Task: estimate the LDA result for neutral O in an interstitial position (O_{i}) in ordered In0.875Ga0.125Se0.75S0.25 (#6) (32 atoms per supercell, pure elements as reference) (remark: doubtful: it includes the strain energy of another functional's geometry).
Answer: formation energy -2.56 eV

Task: estimate the r²SCAN result for a neutral vacant Ti site (Va_{Ti}) in TiMoS2Se2 (#156) (24 atoms per supercell, pure elements as reference) (remark: doubtful: it includes the strain energy of another functional's geometry).
Answer: formation energy 4.60 eV

Task: estimate the GGA-PBEsol result for a neutral Pt-on-La antisite (next to 3 Au and 10 Zn) in La2PtAuZn4 (Amm2) (32-atom cell, from the pure elements).
Answer: formation energy 1.84 eV

Q: What does PET-OMat-S (machine-learned potential) give for a neutral vacant Si site (Va_{Si}) (next to 2 Si and 2 Sn) in SnSi2Ge3 (#25) (24 atoms per supercell, pure elements as reference)?
A: The formation energy is 1.90 eV.

Task: estimate the HSE result for neutral Ta on the Nb site (Ta_{Nb}) (next to 4 Mo and 4 Nb) in TaNb2Mo3 (#51) (24 atoms per supercell, pure elements as reference) (remark: doubtful: it includes the strain energy of another functional's geometry).
Answer: formation energy -0.05 eV

Task: estimate the SevenNet-0 (machine-learned potential) result for a neutral La vacancy in CsLaCdTe3 (Cmcm) (36-atom cell, from the pure elements).
Answer: formation energy 5.26 eV

Task: estimate the LDA result for neutral Si on the Ni site (Si_{Ni}) in YNi2SiP (#107) (25 atoms per supercell, pure elements as reference) (remark: doubtful: it includes the strain energy of another functional's geometry).
Answer: formation energy 1.82 eV

Task: estimate the GGA-PBEsol result for neutral O in an interstitial position (O_{i}) in BaHSI (#186) (32 atoms per supercell, pure elements as reference).
Answer: formation energy -1.18 eV

Q: What does SOGGA give for neutral vanadium on the Ti site in TiV7 (#166) (32-atom host supercell, Ti-rich regime) (remark: doubtful: it includes the strain energy of another functional's geometry)?
A: The formation energy is -0.23 eV.

Q: What does GGA-PBEsol give for a neutral vacant Al site (Va_{Al}) in Sc4PdZnAl2 (#166) (32 atoms per supercell, pure elements as reference)?
A: The formation energy is 1.47 eV.

Q: What does GGA-PBEsol give for a neutral Ba vacancy (next to 4 Cu and 8 Sn) in Ba2CuSn3 (Fmmm) (24-atom cell, from the pure elements)?
A: The formation energy is 3.32 eV.

Task: estimate the r²SCAN result for a neutral Ga-on-Sn antisite (site 1 of 2) in Mg4GaSn3 (P4/mmm) (32-atom cell, from the pure elements).
Answer: formation energy -0.08 eV

Task: estimate the HSE result for a neutral Sc-on-Cu antisite in ScHfCuGa (F-43m) (32-atom cell, from the pure elements) (remark: doubtful: it includes the strain energy of another functional's geometry).
Answer: formation energy 0.96 eV

Q: What does PET-MAD-S 1.6 (machine-learned potential) give for neutral Mg on the Zn site (Mg_{Zn}) (site 1 of 3) in ordered Mg0.25Zn0.75S0.5Te0.5 (#6) (32 atoms per supercell, pure elements as reference)?
A: The formation energy is -0.95 eV.

Task: estimate the HSE result for a neutral F vacancy (site 3 of 3) in a sheet of Sn2HfF8 (33-atom cell, from the pure elements).
Answer: formation energy 4.98 eV

Task: estimate the r2SCAN+D3(BJ)-ATM result for a neutral vacant Al site (Va_{Al}) (site 2 of 2) in HfZr12Al3 (#123) (32 atoms per supercell, pure elements as reference).
Answer: formation energy 3.77 eV

Task: estimate the GGA-PBEsol result for neutral Ti on the Ge site (Ti_{Ge}) in HfTiGe (#129) (24 atoms per supercell, pure elements as reference).
Answer: formation energy 3.45 eV

Q: What does BEEF-vdW give for neutral Fe on the Al site (Fe_{Al}) in Fe5Al3 (#229) (32-atom host supercell, Al-rich regime) (remark: doubtful: it includes the strain energy of another functional's geometry)?
A: The formation energy is 0.93 eV.

Task: estimate the r2SCAN+SOC result for a neutral W interstitial (W_{i}) in monoclinic WP2 (36-atom host supercell, P-rich regime) (remark: doubtful: it includes the strain energy of another functional's geometry).
Answer: formation energy 5.29 eV

Q: What does r2SCAN+D4 give for neutral Ga on the Sb site (Ga_{Sb}) in ordered Ga0.75Al0.25P0.75Sb0.25 (#25) (32 atoms per supercell, pure elements as reference) (remark: doubtful)?
A: The formation energy is 0.84 eV.

Task: estimate the HSE result for a neutral Se vacancy (site 3 of 8) in TiSn2PtSe8 (P1) (24-atom cell, from the pure elements) (remark: doubtful: it includes the strain energy of another functional's geometry).
Answer: formation energy 0.95 eV

Q: What does GGA-PBEsol give for a neutral vacant H site (Va_{H}) (site 1 of 2) in α-CaB2H8 (#70) (44 atoms per supercell, pure elements as reference)?
A: The formation energy is 1.92 eV.

Q: What does LDA give for neutral Br on the Cl site (Br_{Cl}) in CsAgBr2Cl (#139) (30 atoms per supercell, pure elements as reference) (remark: doubtful: it includes the strain energy of another functional's geometry)?
A: The formation energy is 0.06 eV.

Q: What does GGA-PBEsol give for a neutral vacant Ta site (Va_{Ta}) (3-fold site) in ordered Ta0.5Nb0.5C (#157) (36 atoms per supercell, pure elements as reference)?
A: The formation energy is 2.86 eV.